{"formula": "P solute at the Σ3 (111)[1-10] STGB in fcc Ir", "case": "one solute atom per 0.77 nm²", "xc": "RPBE", "remark": "the same calculation in r2SCAN missed its lab check", "solute segregation energy to the lowest-energy site from a substitutional site in bulk Ir (negative if bound) [eV]": -0.18}
{"formula": "baddeleyite-type HfO2", "case": "iridium-for-hafnium substitution (IrHf)", "xc": "DD-RSH-CAM", "zero-phonon energy for electron capture at a centre of charge 0 [eV]": 3.63, "reorganisation energy λ for electron capture by a centre of charge 0 [eV]": 0.96, "average phonon energy ⟨ħω⟩ for electron trapping at a defect of charge 0 [meV]": 74, "lower bound on the Huang–Rhys factor S for electron capture in charge state 0": 13.0, "configuration-coordinate crossing-point barrier for electron capture by the 0 charge state [eV]": 1.86, "Eem (radiative e⁻ capture, initial charge 0) [eV]": 2.67}
{"formula": "the aqueous equilibrium [Ni(CH2N5)(H2O)5]⁺ + CH2N5⁻ ⇌ [Ni(CH2N5)2(H2O)4] + H2O", "case": "ligand, in any protonation state: 5-aminotetrazolate", "xc": "ωB97M-V/C-PCM//B3LYP-D4 with no outer waters", "remark": "the same calculation in ωB97M-V/SMD missed its lab check", "decadic logarithm of the complexation constant at 25 °C": 6.9}
{"formula": "one palladium atom on free-standing monolayer 1H-MoS2 with a vacancy of one molybdenum and all its six sulfur neighbours", "case": "where it lands", "xc": "r2SCAN+rVV10", "remark": "this method missed its lab check", "out-of-plane distance from the center plane of the sheet [Å]": 0.00}
{"formula": "Ge(110), with one H on each top Ge atom", "case": "etch step (*Ge)(*GeH)2GeF + HF(g) → (*Ge)(*GeH)GeF2 + *GeH2 (HF breaking the Ge-Ge chain bond), 1.36 nm² cell", "xc": "transition-state theory on rev-vdW-DF2//r2SCAN+rVV10", "remark": "r2SCAN+rVV10 missed its lab check on barriers", "log10(r/s⁻¹) for barrier crossing per vacant site from the gas at 1 Torr and 25 °C": -20.9, "log10(r/s⁻¹) for barrier crossing per vacant site from the gas at 1 Torr and 250 °C": -10.6, "log10(r/s⁻¹) for barrier crossing per vacant site from the gas at 1 Torr and 600 °C": -5.0, "common logarithm of the rate coefficient in s⁻¹ for crossing the barrier from the adsorbed state at 25 °C": -18.1, "common logarithm of the rate coefficient in s⁻¹ for crossing the barrier from the adsorbed state at 250 °C": -5.2, "common logarithm of the rate coefficient in s⁻¹ for crossing the barrier from the adsorbed state at 600 °C": 1.8}
{"formula": "amorphous Ga-Zn oxide (Ga:Zn = 2:1)", "case": "O atom (neighbours Ga at 1.80 Å (which has 4 O), Zn at 1.90 Å (4 O), Ga at 1.98 Å (5 O); 2.53 Å from the defect) at an O vacancy (charge +1; the missing O was bonded to 3 Ga; nearest metals Ga at 1.5 Å, Ga at 2.0 Å, Ga at 2.9 Å, Zn at 3.4 Å and Ga at 3.5 Å)", "xc": "HSE06 on r2SCAN geometries", "remark": "a learned potential made the glass; this form is never the stable one in HSE06", "site-projected s spin magnetisation (PAW sphere) [electrons]": 0.003, "α minus β p-electron population in the atom's PAW sphere [electrons]": 0.036}
{"formula": "4H-SiC", "case": "cobalt-for-silicon substitution (CoSi), 4H polytype, hexagonal (h) Si site, charge -2, 3 unpaired electrons, no free-carrier scattering, 1e20 defects/cm³, averaged over directions", "xc": "HSE06 (partly with r2SCAN force constants) + T-matrix and Boltzmann transport", "remark": "the same calculation in r2SCAN missed its lab check on dopants that give free carriers; the defect's scattering is probably a little low; leaves out scattering by the defect's spin or reorientation; from a small supercell, whose images affect the defect strongly", "LTC at 300 K with the defect modelled solely by changes in interatomic force constants [W/mK]": 322}
{"formula": "amorphous InGaZnO4 (cooled at 270 K/ps)", "case": "Ga atom (with a share of the trapped electrons; neighbours O at 1.83, 1.86 and 1.89 Å; nearest metal In at 2.63 Å; 3.99 Å from the defect) at interstitial H (charge -1; as a hydroxyl; nearest metals Ga at 2.2 Å, Ga at 2.3 Å, Ga at 2.6 Å, Zn at 2.7 Å and Ga at 2.8 Å)", "xc": "DFT-r2SCAN", "remark": "such values missed their lab check; a learned potential made the glass; metals trap two of the electrons, and in HSE06 such forms are almost never as stable as charge +1; includes a lasting rearrangement of the glass; the sign means little, as η is near 1", "gallium-71 quadrupolar coupling C_Q [MHz]": 9.1, "electric field gradient asymmetry parameter": 0.96}
{"formula": "gaseous Ga3(NMe2)3H6 in the saturated vapor over solid Ga3(NMe2)3H6", "case": "molecular crystal, space group P21/c, 4 formula units per primitive cell", "xc": "r2SCAN-D4//rev-vdW-DF2", "remark": "the same calculation in rev-vdW-DF2 missed its lab check on differences between like compounds; melting and decomposition are ignored; this method overstates metal-organics' vapor pressures, on average over tenfold", "molar fraction at a saturation vapour pressure of 1 Torr": 1}
{"formula": "gas-phase dissociative electron attachment e⁻ + AlMe2Cl → AlMe2 + Cl⁻", "xc": "r2SCAN-D4//ωB97X-D3(BJ)", "remark": "not checked against measurements", "thermochemical onset at 0 K [eV]": 1.63}
{"formula": "the Σ31 (651)[-111] symmetric tilt grain boundary in diamond-cubic Si", "xc": "DFT-r2SCAN", "remark": "may depend on the cell's size", "r_min(Si–Si) [Å]": 2.28}
{"formula": "TiI3 on the silicon-terminated (021) surface of C49-phase TiSi2 (lattice parameters a < c < b)", "xc": "rev-vdW-DF2", "remark": "this method missed its lab check on binding energies", "ΔG of adsorption at 200 °C and a pressure of 10 Pa, harmonic adsorbate model [eV]": -1.62, "ΔG of adsorption at 300 °C and a pressure of 10 Pa, harmonic adsorbate model [eV]": -1.33, "ΔG of adsorption at 400 °C and a pressure of 10 Pa, harmonic adsorbate model [eV]": -1.04}